Calculations on La2Rh4CuSb3 (P-4m2, no. 115) with r²SCAN yield a La 5d partial density of states at the Fermi level per eV per La atom of 0.45, a La 4f partial density of states at the Fermi level per eV per La atom of 0.063, a Rh 4d partial density of states at the Fermi level per eV per Rh atom of 0.53, a Cu 3d partial density of states at the Fermi level per eV per Cu atom of 0.12, a Sb 5s partial density of states at the Fermi level per eV per Sb atom of 0.011 and a Sb 5p partial density of states at the Fermi level per eV per Sb atom of 0.28.

With r²SCAN, we obtain for LaNb6Sn6 (Immm, no. 71) a La 5d partial density of states at the Fermi level per eV per La atom of 0.12, a La 4f partial density of states at the Fermi level per eV per La atom of 0.055, a Nb 4d partial density of states at the Fermi level per eV per Nb atom of 0.44, a Sn 5s partial density of states at the Fermi level per eV per Sn atom of 0.017 and a Sn 5p partial density of states at the Fermi level per eV per Sn atom of 0.16.

Calculations on Ca2RuAl3 (R-3m, no. 166) with r²SCAN yield a Ca 3d partial density of states at the Fermi level per eV per Ca atom of 0.39, a Ru 4d partial density of states at the Fermi level per eV per Ru atom of 1.29 and an Al 3p partial density of states at the Fermi level per eV per Al atom of 0.44.

Calculations on CoNiZn2 (I4/mmm, no. 139) with r²SCAN yield a Co 3d partial density of states at the Fermi level per eV per Co atom of 0.52, a Ni 3d partial density of states at the Fermi level per eV per Ni atom of 0.52 and a Zn 3d partial density of states at the Fermi level per eV per Zn atom of 0.008.

Calculations on La5AgAu4 (P4/mmm, no. 123) with r²SCAN yield a La 5d partial density of states at the Fermi level per eV per La atom of 1.01, a La 4f partial density of states at the Fermi level per eV per La atom of 0.13, an Ag 4d partial density of states at the Fermi level per eV per Ag atom of 0.065 and an Au 5d partial density of states at the Fermi level per eV per Au atom of 0.092.

With r²SCAN, we obtain for V (Fddd, no. 70) a V 3d partial density of states at the Fermi level per eV per V atom of 1.07.

With r²SCAN, we obtain for Ho2CdGe2 (P4/mbm, no. 127) a Ho 5d partial density of states at the Fermi level per eV per Ho atom of 0.48, a Cd 4d partial density of states at the Fermi level per eV per Cd atom of 0.013, a Ge 4s partial density of states at the Fermi level per eV per Ge atom of 0.004 and a Ge 4p partial density of states at the Fermi level per eV per Ge atom of 0.14.

Calculations on ScMg2Rh (I4/mmm, no. 139) with r²SCAN yield a Sc 3d partial density of states at the Fermi level per eV per Sc atom of 0.58 and a Rh 4d partial density of states at the Fermi level per eV per Rh atom of 0.19.

With r²SCAN, we obtain for Sr2RhPtIn4 (Amm2, no. 38) a Sr 4d partial density of states at the Fermi level per eV per Sr atom of 0.31, a Rh 4d partial density of states at the Fermi level per eV per Rh atom of 0.50, a Pt 5d partial density of states at the Fermi level per eV per Pt atom of 0.18, an In 5s partial density of states at the Fermi level per eV per In atom of 0.055 and an In 5p partial density of states at the Fermi level per eV per In atom of 0.40.

Calculations on Ca3ScIn12 (P4/mmm) with r²SCAN yield a Ca 3d partial density of states at the Fermi level per eV per Ca atom of 0.34, a Sc 3d partial density of states at the Fermi level per eV per Sc atom of 0.77, an In 5s partial density of states at the Fermi level per eV per In atom of 0.10 and an In 5p partial density of states at the Fermi level per eV per In atom of 0.28.

Calculations on ZrTi3Se6 (R-3) with r²SCAN yield a Zr 4d partial density of states at the Fermi level per eV per Zr atom of 0.44, a Ti 3d partial density of states at the Fermi level per eV per Ti atom of 1.08 and a Se 4p partial density of states at the Fermi level per eV per Se atom of 0.073.

With r²SCAN, we obtain for MgRu2Ge2 (P4/mbm, no. 127) a Ru 4d partial density of states at the Fermi level per eV per Ru atom of 0.61, a Ge 4s partial density of states at the Fermi level per eV per Ge atom of 0.013 and a Ge 4p partial density of states at the Fermi level per eV per Ge atom of 0.15.

Calculations on CuNb2S6 (C2/m, no. 12) with r²SCAN+rVV10 yield a Cu 3d partial density of states at the Fermi level per eV per Cu atom of 0.50, a Nb 4d partial density of states at the Fermi level per eV per Nb atom of 0.47 and a S 3p partial density of states at the Fermi level per eV per S atom of 0.32.

Calculations on CaPt3Al5 (Cmcm) with r²SCAN yield a Ca 3d partial density of states at the Fermi level per eV per Ca atom of 0.35, a Pt 5d partial density of states at the Fermi level per eV per Pt atom of 0.19 and an Al 3p partial density of states at the Fermi level per eV per Al atom of 0.32.

With r²SCAN, we obtain for La4RuPt (C2/c, no. 15) a La 5d partial density of states at the Fermi level per eV per La atom of 0.76, a La 4f partial density of states at the Fermi level per eV per La atom of 0.080, a Ru 4d partial density of states at the Fermi level per eV per Ru atom of 0.23 and a Pt 5d partial density of states at the Fermi level per eV per Pt atom of 0.10.

Calculations on MnHf3N4 (I4/mmm, no. 139) with r²SCAN yield a Mn 3d partial density of states at the Fermi level per eV per Mn atom of 0.15, a Hf 5d partial density of states at the Fermi level per eV per Hf atom of 0.38 and a N 2p partial density of states at the Fermi level per eV per N atom of 0.080.

Calculations on Mn2CrTiTe6 (R3, no. 146) with r²SCAN+rVV10 yield a Mn 3d partial density of states at the Fermi level per eV per Mn atom of 0.16, a Cr 3d partial density of states at the Fermi level per eV per Cr atom of 0.22, a Ti 3d partial density of states at the Fermi level per eV per Ti atom of 0.96, a Te 5s partial density of states at the Fermi level per eV per Te atom of 0.012 and a Te 5p partial density of states at the Fermi level per eV per Te atom of 0.30.

With r²SCAN, we obtain for NaCeIrH6 (F-43m, no. 216) a Ce 5d partial density of states at the Fermi level per eV per Ce atom of 0.45, a Ce 4f partial density of states at the Fermi level per eV per Ce atom of 2.25, an Ir 5d partial density of states at the Fermi level per eV per Ir atom of 0.31 and a H 1s partial density of states at the Fermi level per eV per H atom of 0.030.

Calculations on LaMg5P4 (P-3m1, no. 164) with r²SCAN yield a La 5d partial density of states at the Fermi level per eV per La atom of 0.95, a La 4f partial density of states at the Fermi level per eV per La atom of 0.12 and a P 3p partial density of states at the Fermi level per eV per P atom of 0.049.

With r²SCAN, we obtain for Pd5Te6 (C2/m, no. 12) a Pd 4d partial density of states at the Fermi level per eV per Pd atom of 0.39, a Te 5s partial density of states at the Fermi level per eV per Te atom of 0.037 and a Te 5p partial density of states at the Fermi level per eV per Te atom of 0.71.

With r²SCAN, we obtain for CoFeRhS4 (P4122, no. 91) a Co 3d partial density of states at the Fermi level per eV per Co atom of 0.19, a Fe 3d partial density of states at the Fermi level per eV per Fe atom of 0.20, a Rh 4d partial density of states at the Fermi level per eV per Rh atom of 0.086 and a S 3p partial density of states at the Fermi level per eV per S atom of 0.066.

With r²SCAN, we obtain for BaV2As2 (I4/mmm, no. 139) a Ba 5d partial density of states at the Fermi level per eV per Ba atom of 0.17, a V 3d partial density of states at the Fermi level per eV per V atom of 0.75, an As 4s partial density of states at the Fermi level per eV per As atom of 0.013 and an As 4p partial density of states at the Fermi level per eV per As atom of 0.13.

Calculations on LaFe2Ga3 (Cmcm) with r²SCAN yield a La 5d partial density of states at the Fermi level per eV per La atom of 0.56, a La 4f partial density of states at the Fermi level per eV per La atom of 0.089, a Fe 3d partial density of states at the Fermi level per eV per Fe atom of 0.72, a Ga 4s partial density of states at the Fermi level per eV per Ga atom of 0.024 and a Ga 4p partial density of states at the Fermi level per eV per Ga atom of 0.19.

Calculations on rocksalt LaS with r²SCAN+rVV10 yield a La 5d partial density of states at the Fermi level per eV per La atom of 0.81, a La 4f partial density of states at the Fermi level per eV per La atom of 0.20 and a S 3p partial density of states at the Fermi level per eV per S atom of 0.063.

With r²SCAN+rVV10, we obtain for Hg4CdTeSe4 (I-4m2, no. 119) a Hg 5d partial density of states at the Fermi level per eV per Hg atom of 0.002, a Cd 4d partial density of states at the Fermi level per eV per Cd atom of 0.00, a Te 5s partial density of states at the Fermi level per eV per Te atom of 0.00, a Te 5p partial density of states at the Fermi level per eV per Te atom of 0.027 and a Se 4p partial density of states at the Fermi level per eV per Se atom of 0.006.

Calculations on NiGaS2 (R3m, no. 160) with r²SCAN yield a Ni 3d partial density of states at the Fermi level per eV per Ni atom of 1.05, a Ga 4s partial density of states at the Fermi level per eV per Ga atom of 0.020, a Ga 4p partial density of states at the Fermi level per eV per Ga atom of 0.033 and a S 3p partial density of states at the Fermi level per eV per S atom of 0.21.

With r²SCAN, we obtain for NbAl2 (Cmcm, no. 63) a Nb 4d partial density of states at the Fermi level per eV per Nb atom of 0.63 and an Al 3p partial density of states at the Fermi level per eV per Al atom of 0.10.

Calculations on Cu4AuZn3 (Pmma) with r²SCAN yield a Cu 3d partial density of states at the Fermi level per eV per Cu atom of 0.081, an Au 5d partial density of states at the Fermi level per eV per Au atom of 0.071 and a Zn 3d partial density of states at the Fermi level per eV per Zn atom of 0.007.

With r²SCAN, we obtain for PuAl3 (R-3m, no. 166) a Pu 6d partial density of states at the Fermi level per eV per Pu atom of 0.33, a Pu 5f partial density of states at the Fermi level per eV per Pu atom of 2.16 and an Al 3p partial density of states at the Fermi level per eV per Al atom of 0.15.

Calculations on Ta3NbC4 (Cmmm, no. 65) with r²SCAN yield a Ta 5d partial density of states at the Fermi level per eV per Ta atom of 0.40, a Nb 4d partial density of states at the Fermi level per eV per Nb atom of 0.58 and a C 2p partial density of states at the Fermi level per eV per C atom of 0.14.

With r²SCAN, we obtain for Ca8Al2Si (Immm, no. 71) a Ca 3d partial density of states at the Fermi level per eV per Ca atom of 0.32, an Al 3p partial density of states at the Fermi level per eV per Al atom of 0.11 and a Si 3p partial density of states at the Fermi level per eV per Si atom of 0.087.

Calculations on ScV2Pd9 (P4/mmm, no. 123) with r²SCAN yield a Sc 3d partial density of states at the Fermi level per eV per Sc atom of 0.20, a V 3d partial density of states at the Fermi level per eV per V atom of 1.33 and a Pd 4d partial density of states at the Fermi level per eV per Pd atom of 0.27.